{"compound": "CuLiS₄", "space_group": "P2₁/c", "method": "r²SCAN", "intermediate-to-maximum principal plasma frequency ratio": 0.87, "color coordinate difference a* − b*": 35}